First-principles data

Calculations on the Mg-In-Ga compound Mg6In2Ga (P-62m) with r²SCAN yield an interband ε2 (0.5 eV) of 46, an interband ε2 (0.75 eV) of 43, an interband ε2 (1 eV) of 38, an interband ε2 (1.25 eV) of 38, an interband ε2 (1.5 eV) of 62 and an interband ε2 (2 eV) of 42.
With r²SCAN, we obtain for Zr10BSb6 (P-31m) a states at Fermi level with spin-orbit coupling of 0.51 per eV per atom.